Computed values

PBEsol run on SiSn [P-3m1], -1% uniaxial strain along [11-20] finished: cell volume per atom = 27 Å^3/atom